First-principles data

crystal	case	functional	remark	electron affinity (EA) [eV]
ordered MoS₀.₅Se₁.₅	nanosheet, isotropic in-plane strain of -1.5%	PBE0@PBE	doubtful	3.3
WS2	sheet, +1.5% biaxial strain in its plane	SCAN	-	4.3
S₃Br	nanosheet	DFT-PBEsol	-	5.1
BiSbSe₂Te	nanosheet, isotropic in-plane strain of +1%	SCAN	-	5.0
SnBiSbSe4	sheet	HSEsol	doubtful	5.1
BiSbSeTe₂	nanosheet	HSE06@PBE	doubtful	4.3
GeBiSbTe₄	nanosheet	DFT (LDA)	doubtful	5.0
In₃Al₂GaSe₆	nanosheet, isotropic in-plane strain of +2.25%	DFT-PBEsol	doubtful	4.6
SnSSe	nanosheet, uniaxial strain of -0.75% in the sheet plane, transverse to the shortest primitive vector	HSE06@PBE	doubtful	5.3
ordered W₀.₅Mo₀.₅VO₅	nanosheet, isotropic in-plane strain of +1%	rev-vdW-DF2	-	5.7
WReS₂Se₂	nanosheet	r²SCAN+D3(BJ)-ATM+SOC	doubtful	4.1
ordered MoSe₁.₇₅S₀.₂₅	nanosheet, isotropic in-plane strain of +1%	DFT-PBEsol	doubtful	3.9
VOBr	nanosheet, with the lattice vectors of TiOBr	DFT-r2SCAN	-	5.5
NiCl₂	nanosheet	DFT-HSE06	-	3.9
PbBr₂	nanosheet, isotropic in-plane strain of +1.2%	DFT-PBEsol	-	4.3
CaCl2	sheet, -1.2% biaxial strain in its plane	DFT-HSE06	-	1.9
InGaSe2	sheet	DFT-HSE06	doubtful	4.2
BiScSeTe₂	nanosheet, +4.8% uniaxial strain along the shortest lattice vector, other dimensions fixed	AM05	-	4.8
SnCdS₂	nanosheet	DFT-r2SCAN	doubtful	3.9
Al4TeSe2S	sheet, +6% biaxial strain in its plane	PBE+D3(BJ)	doubtful	4.2
PbS	nanosheet	DFT-PBE	-	2.9
InTe	nanosheet	DFT-PBE	-	4.1
BiIn₃Se₂Te₄	nanosheet	DFT-PBE	doubtful	4.8
ordered WS₀.₅Se₁.₅	nanosheet	DFT-PBE	doubtful	3.3